Simulation summary

* bare Cu(100) substrate, ordered monolayer of the alcohol C4H10O (R-OH → RO* + ½ H2, R = butyl), surface density 3.94 molecules per nm², 1 in each cell: r2SCAN+rVV10 on rev-vdW-DF2 geometries (remark: not checked against measurements) grafting energy per molecule from the vapour onto the ungrafted surface (favourable when negative) -0.88 eV, substrate work function before coating 4.66 eV
* bare Pt(111) substrate, ordered monolayer of the phosphonic acid C10H6F17O3P (R-PO(OH)2 → RPO3H* + ½ H2, R = 1H,1H,2H,2H-perfluorodecyl), surface density 2.5 molecules per nm², 1 in each cell: BEEF-vdW on rev-vdW-DF2 geometries (remark: not checked against measurements) grafting energy per molecule from the vapour onto the ungrafted surface (favourable when negative) -1.05 eV, substrate work function before coating 5.91 eV
* pristine (110) surface of rutile SnO2, ordered monolayer of the phosphonic acid C2H7O3P (R-PO(OH)2 → RPO3H* + H*, R = ethyl, H* on a surface anion), surface density 2.33 molecules per nm², 1 in each cell: BEEF-vdW on rev-vdW-DF2 geometries (remark: not checked against measurements; sensitive to the slab's thickness; protons moved, so the layer isn't quite the equation's product) grafting energy per molecule from the vapour onto the ungrafted surface (favourable when negative) -3.18 eV
* bare Ta(110) substrate, ordered monolayer of the carboxylic acid C12H24O3 (R-COOH → RCOO* + ½ H2, R = 11-hydroxyundecyl), surface density 5.21 molecules per nm², 2 in each cell: BEEF-vdW on rev-vdW-DF2 geometries (remark: not checked against measurements; a carboxylate has bent over, and binds through its carbon too) grafting energy per molecule from the vapour onto the ungrafted surface (favourable when negative) -3.47 eV
* bare Au(111), ordered monolayer of C6H6O (R-OH → RO* + ½ H2, R = phenyl), 4.58 molecules per nm², 2 per cell: rev-vdW-DF2 (remark: not checked against measurements; without the herringbone reconstruction) grafting energy per molecule from the vapour onto the ungrafted surface (favourable when negative) 0.45 eV, SAM formation energy per area vs the unfunctionalized surface and gas-phase precursor (favorable when negative) 2.1 eV/nm², substrate work function before coating 5.48 eV
* pristine (110) surface of rutile TiO2, ordered monolayer of the amine C12H27N (R-NH2 → RNH2*, R = dodecyl), surface density 3.49 molecules per nm², 2 in each cell: BEEF-vdW on rev-vdW-DF2 geometries (remark: not checked against measurements; sensitive to the slab's thickness) grafting energy per molecule from the vapour onto the ungrafted surface (favourable when negative) -1.34 eV
* uncoated beta-Ga2O3(010), ordered monolayer of the phosphonic acid C4H11O3P (R-PO(OH)2 → RPO3H* + H*, R = butyl, H* on a surface anion), surface density 1.46 molecules per nm², 1 in each cell: BEEF-vdW on rev-vdW-DF2 geometries (remark: not checked against measurements; the uncoated surface has a lower, rebuilt form; protons moved, so the layer isn't quite the equation's product) grafting energy per molecule from the vapour onto the ungrafted surface (favourable when negative) -3.97 eV
* bare Ti(0001) substrate, ordered monolayer of the phosphonic acid C10H6F17O3P (R-PO(OH)2 → RPO3H* + ½ H2, R = 1H,1H,2H,2H-perfluorodecyl), surface density 2.69 molecules per nm², 1 in each cell: BEEF-vdW on rev-vdW-DF2 geometries (remark: not checked against measurements; r2SCAN+rVV10's magnetism here may be an artefact; a packing that reacted further is lower, so the layer may not last; without spin, though the layer may be magnetic) grafting energy per molecule from the vapour onto the ungrafted surface (favourable when negative) -4.38 eV
* bare Rh(111), ordered monolayer of the phosphonic acid C4H11O3P (R-PO(OH)2 → RPO3H* + ½ H2, R = butyl), 4.02 molecules per nm², 1 per cell: BEEF-vdW on rev-vdW-DF2 geometries (remark: not checked against measurements) grafting energy per molecule from the vapour onto the ungrafted surface (favourable when negative) -1.16 eV, substrate work function before coating 5.36 eV
* unfunctionalized MgO(100), ordered monolayer of C6H6O (R-OH → RO* + H*, R = phenyl, H* on a surface anion), surface density 3.79 molecules per nm², 2 in each cell: optB88-vdW on rev-vdW-DF2 geometries (remark: not checked against measurements; protons moved, so the layer isn't quite the equation's product) grafting energy per molecule from the vapour onto the ungrafted surface (favourable when negative) -1.33 eV